Calculated properties

Compound; Case; Functional; Remark; Result
amorphous Si3N4 with 4.3 NH2 and 4.3 NH per nm²; "(cyclopentadienyl)tris(dimethylamido)hafnium adsorbed on a full inhibitor layer of benzotriazole (bound by benzotriazole + NH2* → C6H4N3* + NH3; 3.4 per nm²), less one molecule per cell,, 1.16 nm² cell, gas at 10 Pa"; transition-state theory on optB88-vdW//r²SCAN+rVV10; "not checked against measurements; one patch of a glass that a learned potential made; the slab has a lower form; with estimated vibrations"; log10 of the equilibrium fractional coverage by the intact molecule, ignoring reactions (250 °C) -4.2
polar orthorhombic (Pca21) HfO2 with Nb on 12.5% of the cation sites and N on 6.25% of the anion sites; stress-free, one quasi-random Hf28Nb4O60N4 cell, single domain, axis 1 the long one and 3 along the polarization as counted from fluorite; DFT (LDA); not checked against measurements; "elastic constant C11 434 GPa; elastic constant C22 424 GPa; elastic constant C33 416 GPa; elastic constant C23 147 GPa; elastic constant C13 137 GPa; elastic constant C12 171 GPa"
wurtzite-type Al₀.₆₇Sc₀.₃₃N with lutetium substituted on 12.5% of the cation sites; zero external stress, single Al₂₆Sc₁₆Lu₆N₄₈ SQS cell, lowest-lying free (unconstrained) switching path found, 48-f.u. cell; DFT-r2SCAN; not checked against measurements; switching barrier 54.0 meV per formula unit
indium zinc oxide (amorphous, 1 In per 3 Zn); O atom (bonded to 1 In and 3 Zn at 1.92 to 2.33 Å), quenched structure 3, no defects; HSE06 on r²SCAN geometries; "such values missed their lab check; a learned potential made the glass"; quadrupole coupling C_Q of ¹⁷O 1.93 MHz
*CHCH₂OH → *CCH₂OH + *H over Co(0001); -; r²SCAN+rVV10//rev-vdW-DF2; not checked against measurements; reaction energy (each species adsorbed separately) -0.10 eV
*WOI → *WI + *O over W(110); -; r²SCAN+rVV10//rev-vdW-DF2; the same calculation in rev-vdW-DF2 missed its lab check; activation barrier from the adsorbed reactant 0.73 eV
CH₂NH₂ on the Si-terminated C49-TiSi₂(021) surface (a < c < b); -; r²SCAN+rVV10//rev-vdW-DF2; the same calculation in rev-vdW-DF2 missed its lab check; formation energy (against CH4(g), NH3(g) and H2(g)) 0.00 eV
H₂O₂* → 2 OH* on Cu(111); -; harmonic transition-state theory on rev-vdW-DF2; this method missed its lab check on barriers; "log10 of the forward rate constant in s⁻¹ (200 °C) 11.9; log10 of the forward rate constant in s⁻¹ (300 °C) 12.0; log10 of the forward rate constant in s⁻¹ (400 °C) 12.1; log10 of the backward rate constant in s⁻¹ (300 °C, per site at unit coverages) -15.0; log10 of the reaction probability per collision from the gas (300 °C) -0.3"
gaseous TiCl2Br; name: bromodichlorotitanium; PBE0-D3(BJ)//ωB97X-D3(BJ); not checked against measurements; "adiabatic ionization energy 8.87 eV; vertical electron affinity 1.74 eV; adiabatic electron affinity 2.12 eV; anion vertical detachment energy 2.57 eV"
Ge cluster model GeH₂(OH)-GeH₃ undergoing Ge-Ge oxidation by peroxyacetic acid in water; reactants plus 3 explicit H2O, etchant conc. 1 M, multistep oxidative route; ωB97M-V/SMD//B3LYP-D4; "this method missed its lab check; B3LYP-D4 and ωB97M-V disagree, so the saddle may be misplaced; probably too high, as this functional overestimates saddles with a long O-O bond; ωB97M-V's barriers for Ge and SiGe are far above those from measured etch rates"; "gas-phase electronic part of the Gibbs energy barrier at 25 °C 64.9 kJ/mol; continuum solvation part of the Gibbs energy barrier at 25 °C -6.0 kJ/mol; zero-point part of the Gibbs energy barrier at 25 °C 1.9 kJ/mol; thermal enthalpy part of the Gibbs energy barrier at 25 °C 2.3 kJ/mol; entropic (-TΔS) part of the Gibbs energy barrier at 25 °C 46.6 kJ/mol"
reaction Ti(cyclo[CCHCHCHCH])* → Ti* + cyclo[CCHCHCHCH]* on Al-terminated γ-TiAl(110); -; optB88-vdW//rev-vdW-DF2; the same calculation in rev-vdW-DF2 missed its lab check; activation barrier from the adsorbed reactant 2.11 eV
gas-phase dissociative ionization e⁻ + GeCl3(NEtMe) → GeCl2(NEtMe)⁺ + Cl + 2 e⁻; -; PBE0-D3(BJ)//ωB97X-D3(BJ); not checked against measurements; thermochemical threshold energy at 0 K 11.02 eV